[HSE06+rVV10 on r2SCAN+rVV10 geometries] single Pb atom on unsupported 1H-phase WSe2 monolayer with a W vacancy and three of the Se atoms bonded to it also missing, cut from the upper face (remark: the same calculation in r2SCAN+rVV10 missed its lab check): binding strength at the deepest site, measured from the isolated atom (positive if bound) = 3.34 eV, relative energy of the permeation transition state (reference: isolated atom) = -2.08 eV, ΔE_min (ref. adatom on pristine sheet) = -2.39 eV, relative energy of the pass-through transition state (zero: adatom on pristine sheet) = -1.13 eV
[PBEsol on rescaled r2SCAN geometries] NiSi [No. 62], As-H pair (As on Si's site and interstitial H), MnP-type structure, 96-site supercell, separation 3.77 Å, 1 shared host neighbour, H with 3 Ni and 2 Si neighbours (remark: not checked against measurements): binding energy Eb (positive values indicate an attractive interaction) = -0.011 eV
[PBEsol on rescaled r2SCAN geometries] Cu [No. 225], Rh-F pair (Rh on Cu's site and F on Cu's site), supercell of 108 sites, pair 4.02 Å apart on sites 3.57 Å apart, no host atom adjacent to both (remark: the same calculation in r2SCAN missed its lab check on indium's pairs in Cu and Ag): binding energy Eb (positive values indicate an attractive interaction) = 0.005 eV
[RPBE on rescaled r2SCAN geometries] Ir [No. 225], Al-F pair (Al on Ir's site and F off-centre on a vacant Ir site), 108-site cell, d_pair = 4.41 Å, site-to-site distance 4.72 Å, 1 host neighbor in common, CN(F–Ir) = 3 (remark: the same calculation in r2SCAN missed its lab check on indium's pairs in Cu and Ag; may include binding to the vacancy beside F): binding energy Eb (positive values indicate an attractive interaction) = 0.054 eV
[r2SCAN+rVV10] one Mg atom on free-standing monolayer 1T-SnS2 with two S vacancies, one in each face and as close as they can be (remark: this method missed its lab check; a lower state that displaces an atom of the sheet isn't counted): binding strength at the deepest site, measured from the isolated atom (positive if bound) = 2.48 eV, adsorption energy at the most stable site relative to bulk Mg, negative if more stable than the bulk = -0.67 eV, ΔE_min (ref. adatom on pristine sheet) = -0.14 eV
[PBEsol on rescaled r2SCAN geometries] Mo [Im-3m], O-O pair (interstitial O), 108-site supercell, 2.30 Å apart, sharing 2 host neighbours, each O beside 4 Mo (remark: not checked against measurements; the interaction reaches far, so further shells and periodic images may matter): binding energy Eb (positive values indicate an attractive interaction) = 0.904 eV
[PBEsol on rescaled r2SCAN geometries] Al [Fm-3m], Mn-Ti pair (Mn on Al's site and Ti on Al's site), 108-site supercell, 3.92 Å apart, on lattice sites 3.99 Å apart, sharing 4 host neighbours (remark: the same calculation in r2SCAN missed its lab check on indium's pairs in Cu and Ag; may not be converged with the k-mesh): binding energy Eb (positive values indicate an attractive interaction) = 0.019 eV
[rev-vdW-DF2 on r2SCAN+rVV10 geometries] V adatom on a free-standing 1T-HfSe2 monolayer containing a single top-layer Se vacancy (remark: the same calculation in r2SCAN+rVV10 missed its lab check): binding strength at the deepest site, measured from the isolated atom (positive if bound) = 3.92 eV, ΔE_min (ref. adatom on pristine sheet) = -0.33 eV